Calculated properties

Compound & Symmetry & Case & Method & Remark & Result \\
\hline
CrGa$_{4}$ intermetallic & R-3m & - & r2SCAN+rVV10 & - & DOS within ~0.4 eV of E$_{F}$ 0.209 states/eV per atom \\
half-Heusler GePdZr & F-43m & (110) face, 4.3 Å film & HSE06 & - & computed VBM–CBM gap 0.72 eV \\
Pt2CuGa & P4/mmm & - & GGA-PBEsol & - & V/N 13.8 Å³ per atom \\
SrOs2O6 & P-31m & - & SevenNet-l3i5 (machine-learned potential) & - & V/N 14.4 Å³ per atom \\
Ba$_{4}$Co$_{4}$GeSi$_{3}$ & I4mm & - & SevenNet-l3i5 (machine-learned potential) & doubtful: it relaxed to a cell whose proportions differ from the given one's by over 8% & bulk modulus B$_{0}$ 38 GPa \\
Al2AsSb & Pmc21 & - & optB88-vdW & - & speed of sound (longitudinal, polycrystalline) 5.092 km s⁻¹; polycrystalline transverse sound velocity 2.896 km s⁻¹; θ$_{D}$^el 318.9 K \\
CuO$_{4}$S & - & neutral O vacancy (VO) (2-fold site) in a sheet, 24-atom cell & HSEsol & doubtful & computed maximum gap around the Fermi energy 2.627 eV \\
Bi$_{2}$Cl$_{2}$MgMnS$_{4}$ & C2/m & (010) face, 5.7 Å film & GGA-PBEsol & not the ground state & maximum local spin moment 3.860 μ_B \\
CaCo2N2 & I4/mcm & - & WC & - & V/N 13.5 Å³ per atom \\
TaWMo$_{2}$ intermetallic & Imm2 & (010) face, 6.7 Å film & GGA-PBEsol & - & DOS within ~0.2 eV of E$_{F}$ 0.987 states/eV per atom \\
indium gallium arsenide (In$_{3}$Ga$_{2}$As$_{5}$) & C2 & (100) face, 9.4 Å film & r²SCAN & - & E$_{surf}$ 0.98 J/m2 \\
alpha-KLuO$_{8}$W$_{2}$ & - & neutral interstitial K (K$_{\mathrm{i}}$), 24-atom cell & r²SCAN & - & maximum host-atom displacement Δr$_{max}$ 0.579 Å \\
HfPdZn$_{4}$ intermetallic & P4/mmm & neutral Pd on the Zn site (PdZn) (8-fold site), 24-atom cell & BEEF-vdW & - & DOS within ~0.4 eV of E$_{F}$ 0.467 states/eV per atom \\
WCo$_{2}$Ni intermetallic & I4/mmm & - & SevenNet-0 (machine-learned potential) & - & VRH shear modulus G 70.75 GPa; aggregate Young's modulus Y (VRH) 193.3 GPa; elastic stiffness c11 285.2 GPa; elastic stiffness c12 221.5 GPa; elastic stiffness c13 213.4 GPa; elastic stiffness c33 295.9 GPa \\
indium fluoride (In$_{2}$F$_{3}$) & C2/m & (010) face, 4.3 Å film & HSE06 & - & E$_{vac}$ − E$_{CBM}$ 3.23 eV \\
MgYIn intermetallic & P-62m & Zn substitutional on Mg (ZnMg), 16.7% Zn & LDA & - & DOS within ~0.4 eV of E$_{F}$ 0.315 states/eV per atom \\
nickel bismuth oxide (NiBi$_{2}$O$_{6}$) & P4$_{2}$/mnm & (001) face, 9.8 Å film & HSE06 & doubtful & electron work function 5.80 eV \\
Ti$_{2}$NbSn intermetallic & Cmcm & (001) face, 4.7 Å film & MS-B86bl & doubtful: the cells may differ in a second way, such as a distortion that only some of them made, so their differences needn't come from the stated change & DOS within ~0.2 eV of E$_{F}$ 1.193 states/eV per atom \\
MgZn2S2Te & Imm2 & (100) surface, 6.0 Å film & HISS & - & E$_{vac}$ − E$_{CBM}$ 3.03 eV \\
Mo$_{3}$Ir$_{2}$Cu$_{3}$ intermetallic & R32 & - & SOGGA & - & DOS within ~0.4 eV of E$_{F}$ 0.686 states/eV per atom \\
SnGeO4 & Pmmm & - & HISS & - & computed VBM–CBM gap 3.99 eV \\
S$_{7}$Se$_{3}$Sn$_{4}$Zr & P3m1 & - & r2SCAN0 & - & computed maximum gap around the Fermi energy 2.171 eV; computed electronic gap between occupied and empty levels 2.171 eV \\
TaNbO5 & Cm & - & OFR2 & doubtful: it relaxed to a cell whose proportions differ from the given one's by over 8% & Ta$_{2}$O$_{5}$–Nb$_{2}$O$_{5}$ mixing energy (C2/m endmembers as reference) 1.513 meV/atom \\
Cd2HgZn3Se6 & P3m1 & neutral H interstitial, 36-atom cell & EV93 & doubtful: the moment doesn't fit the electron count, so bands are partly filled on this k-mesh & computed maximum gap around the Fermi energy 0.548 eV; computed electronic gap between occupied and empty levels 0.000 eV \\
TaNbW2 & Fm-3m & (110) surface, 11.3 Å film & PET-OMAD-S (machine-learned potential) & - & E$_{surf}$ 2.96 J/m2 \\
TiMnRh$_{2}$ intermetallic & P4/mmm & - & GGA-PBEsol & - & net spin moment 1.21 μB/atom \\
Ge$_{6}$Mo$_{2}$NbSi$_{2}$W & Imm2 & - & GGA-PBEsol & - & DOS within ~0.4 eV of E$_{F}$ 0.298 states/eV per atom; WMoSiGe$_{3}$–NbMoSiGe$_{3}$ mixing energy (Amm2 endmembers as reference) -0.718 meV/atom \\
Sc$_{2}$CoAl$_{8}$ intermetallic & P4/mmm & Nb substitutional on Sc (NbSc), 1 in 8 & r²SCAN & - & a-axis lattice constant 4.083 Å; lattice constant c 10.70 Å; average of the 12 shortest interatomic distances from the doping site 2.863 Å; ΔV$_{atom}$/V$_{atom}$ -0.884 % \\
Pb$_{3}$S$_{2}$Se$_{4}$Sn$_{3}$ & P-3m1 & (10-10) face, 10.9 Å film & r2SCAN+rVV10 & - & E$_{vac}$ − E$_{CBM}$ 4.09 eV \\
Nb$_{2}$CrRu intermetallic & P4/mmm & (110) face, 6.6 Å film & WC & doubtful: it includes the strain energy of another functional's geometry & E$_{surf}$ 2.98 J/m2 \\
aluminum gallium sulfide (AlGa$_{2}$S$_{3}$) & Cm & - & r²SCAN & doubtful & m$_{e}$* 0.37 m₀ \\
MoCoGa intermetallic & F-43m & Ir substitutional on Co (IrCo), 1 in 8 & TM & doubtful: it includes the strain energy of another functional's geometry & energy of substitution 0.10 eV \\